Calculated properties

| formula | space group | case | method | remark | result |
|---|---|---|---|---|---|
| SrCaTi2O6 | Cmmm | +2% biaxial strain in the (001) plane | RPBE+U | - | strain-induced change in total energy 7.879 meV per atom; mean in-plane stress (negative in compression) 5.009 GPa |
| ordered Sn₀.₅Si₀.₅O₂ | Cmmm, #65 | -0.8% isotropic strain within the (100) plane | DFT (LDA) | - | strain-induced change in total energy 2.215 meV per atom; mean in-plane stress (negative in compression) -4.668 GPa |
| Hf2TiN3 | I4/mmm | +3% shear strain between [110] and [001] | PET-OMat-S (machine-learned potential) | - | strain-induced change in total energy 3.584 meV per atom; shear component of the stress tensor 3.438 GPa |
| TiSi | Cmmm | +3% biaxial strain in the (100) plane, other dimensions held | PET-OMat-S (machine-learned potential) | - | strain-induced change in total energy 22.13 meV per atom; mean in-plane stress (negative in compression) 7.551 GPa |
| monoclinic ZnWO₄ | - | -1% isotropic strain within the (100) plane | DFT (PBE) | - | strain-induced change in total energy 1.855 meV per atom; mean in-plane stress (negative in compression) -2.373 GPa |
| ordered AlP₀.₂₅As₀.₇₅ | Amm2, #38 | +1.8% [001]/[010] shear strain | MACE-MPA-0 (machine-learned potential) | - | strain-induced change in total energy 1.157 meV per atom; shear component of the stress tensor 0.908 GPa |
| Ca₂MgPbGe₂ | P4̄m2, #115 | -1.2% isotropic strain within the (110) plane | MACE-MPA-0 (machine-learned potential) | - | strain-induced change in total energy 2.064 meV per atom; mean in-plane stress (negative in compression) -1.002 GPa |
| ordered CuIn₀.₅Al₀.₅O₂ | P2/m, #10 | uniaxially strained by +1.5% along [010] | SevenNet-0+D3(BJ) (machine-learned potential) | - | strain-induced change in total energy 1.187 meV per atom; uniaxial stress (+ tensile, − compressive) 2.090 GPa |
| Ga₆P₅As | P3m1, #156 | +4.5% [0001]/[11̄00] shear strain | WC | - | strain-induced change in total energy 5.149 meV per atom; shear component of the stress tensor 1.744 GPa |
| wurtzite CdS | - | (0001) in-plane biaxial strain of +3%, no out-of-plane cell relaxation | DFT (LDA) | - | strain-induced change in total energy 20.74 meV per atom; mean in-plane stress (negative in compression) 4.419 GPa |
| Ru₅Ir | P6̄m2, #187 | uniaxially strained by +2.4% along [11̄00] | MACE-MPA-0 (machine-learned potential) | - | strain-induced change in total energy 13.91 meV per atom; uniaxial stress (+ tensile, − compressive) 12.99 GPa |
| Zn₇Se₂Te₅ | R3m, #160 | -0.8% isotropic strain within the (0001) plane | PET-OMat-S (machine-learned potential) | - | strain-induced change in total energy 1.121 meV per atom; mean in-plane stress (negative in compression) -0.800 GPa |
| NbP | I4₁md, #109 | (001) in-plane biaxial strain of -3%, no out-of-plane cell relaxation | DFT (PBE) | - | strain-induced change in total energy 47.68 meV per atom; mean in-plane stress (negative in compression) -16.55 GPa |
| Ba₂BiTaO₆ | Pmm2, #25 | +3% isotropic strain within the (001) plane | PET-OMAD-S (machine-learned potential) | - | strain-induced change in total energy 5.419 meV per atom; mean in-plane stress (negative in compression) 1.461 GPa |
| Pt₃SeS₅ | - | two-dimensional structure, in-plane εxx = εyy = +1.5% | DFT (PBEsol) | - | strain-induced change in total energy 5.057 meV per atom; avg. in-plane σ2D (tension > 0) 1.582 N/m |
| GeSb₂Se₂Te₂ | R3̄m, #166 | +3% isotropic strain within the (0001) plane | PET-OMat-S (machine-learned potential) | - | strain-induced change in total energy 9.813 meV per atom; mean in-plane stress (negative in compression) 1.712 GPa |
| Ti2SiGe | Pmmm | +3% biaxial strain in the (001) plane | PET-MAD-S 1.6 (machine-learned potential) | - | strain-induced change in total energy 17.13 meV per atom; mean in-plane stress (negative in compression) 5.460 GPa |
| Pb₂SnTiO₆ | Pmm2, #25 | +2.25% [100]/[001] shear strain | DFT (PBE) | - | strain-induced change in total energy 0.533 meV per atom; shear component of the stress tensor 0.531 GPa |
| LiSbSe₂ | I4₁/amd, #141 | -1.5% isotropic strain within the (100) plane | DFT (PBEsol) | - | strain-induced change in total energy 4.239 meV per atom; mean in-plane stress (negative in compression) -2.058 GPa |
| PdSeS | Pca21 | +1.5% uniaxial strain along [010] | rev-vdW-DF2 | - | strain-induced change in total energy 0.124 meV per atom; uniaxial stress (+ tensile, − compressive) 0.266 GPa |
| ordered Si₀.₅Ge₀.₅ | Pm, #6 | uniaxially strained by -1% along [001] | GFN1-xTB (tight binding) | - | strain-induced change in total energy 0.767 meV per atom; uniaxial stress (+ tensile, − compressive) -1.058 GPa |
| RbAgO | I4/mmm | -1.5% biaxial strain in the (100) plane, other dimensions held | DFT (PBEsol) | - | strain-induced change in total energy 2.544 meV per atom; mean in-plane stress (negative in compression) -1.072 GPa |
| Y₂GeO₅ | C2/c, #15 | -2.4% isotropic strain within the (100) plane | PET-OMat-S (machine-learned potential) | - | strain-induced change in total energy 6.525 meV per atom; mean in-plane stress (negative in compression) -3.022 GPa |
| CuPt-ordered Ga₀.₅Al₀.₅As | - | uniaxially strained by -3% along [11̄00] | GFN1-xTB (tight binding) | - | strain-induced change in total energy 5.157 meV per atom; uniaxial stress (+ tensile, − compressive) -2.363 GPa |
| CeYCo₆B₄ | P6/mmm, #191 | (0001) in-plane biaxial strain of +3%, no out-of-plane cell relaxation | DFT (r2SCAN) | doubtful | strain-induced change in total energy 28.81 meV per atom |
| 2H-WSe₂ | - | +1.2% isotropic strain within the (0001) plane | GFN1-xTB (tight binding) | - | strain-induced change in total energy 3.376 meV per atom; mean in-plane stress (negative in compression) 2.343 GPa |
| zinc-blende GeC | F-43m | +1.2% uniaxial strain along [111] | DFT (PBE) | - | strain-induced change in total energy 2.171 meV per atom; uniaxial stress (+ tensile, − compressive) 4.754 GPa |
| ordered TiSnS₂.₅Se₁.₅ | Pm, #6 | uniaxial [100] strain of -2.4%, laterally clamped | r2SCAN+D3(BJ) | - | strain-induced change in total energy 4.919 meV per atom; uniaxial stress (+ tensile, − compressive) -2.877 GPa |
| ordered Mg₀.₅Zn₀.₅SnO₃ | R3, #146 | +2.4% isotropic strain within the (0001) plane | DFT (PBEsol) | doubtful | strain-induced change in total energy 13.42 meV per atom |
| ordered Sb₂S₁.₅Se₁.₅ | Pmc2₁, #26 | uniaxially strained by +2.4% along [001] | MACE-MPA-0+D3(BJ) (machine-learned potential) | - | strain-induced change in total energy 1.329 meV per atom; uniaxial stress (+ tensile, − compressive) 0.659 GPa |
| LaYAl₂O₆ | R32, #155 | -2.4% isotropic strain within the (0001) plane | PET-OMat-S (machine-learned potential) | - | strain-induced change in total energy 17.86 meV per atom; mean in-plane stress (negative in compression) -11.50 GPa |
| GaBPSb | P3m1, #156 | +0.8% isotropic strain within the (101̄0) plane | DFT (LDA) | - | strain-induced change in total energy 1.700 meV per atom; mean in-plane stress (negative in compression) 1.834 GPa |